Simulation summary

Calculations on In solute in nickel monosilicide (NiSi) in Pnma, orthorhombic (rich conditions defined by equilibrium with the elemental solids or by vacancy formation energies falling to zero, other intermetallic or compound phases disregarded) with optB86b-vdW on r2SCAN geometries (remark: the same calculation in r2SCAN missed its lab check; this route is in doubt) yield an equilibrium activation energy of diffusion by Si vacancies, from its most stable site (Ni-rich) of 2.08 eV and an equilibrium activation energy of diffusion by Si vacancies, from its most stable site (Si-rich) of 3.06 eV.